Q: What does r²SCAN+rVV10 give for a T-phase (P42/nmc) HfO₂ (100) film with 8 layers of metal ions and vacuum on both sides (indexed on a 3.6 × 3.6 × 5.2 Å cell, with 1 × (O replaced by 2 F) on each face per 37 Å² cell) (remark: not checked against measurements)?
A: The relative energy of the parent bulk polymorph, referenced to bulk monoclinic P21/c is 127.8 meV per cation.